| compound | system | theory | remark | C_Q(¹⁷O) [MHz] |
|---|---|---|---|---|
| low-density a-InGaZnO4 model with ρ = 5.53 g·cm⁻³ | O atom (bonded to 1 Ga and 2 Zn; 3.29 Å from the defect) at an O vacancy holding two H (charge 0; as two H on metals; the missing O was bonded to 1 Ga and 2 Zn; nearest metals Zn at 1.7 Å, Ga at 2.2 Å, Zn at 2.6 Å, Zn at 3.3 Å and Ga at 3.7 Å) | LAK on r2SCAN geometries | such values missed their lab check; a learned potential made the glass; includes a lasting rearrangement of the glass | 5.35 |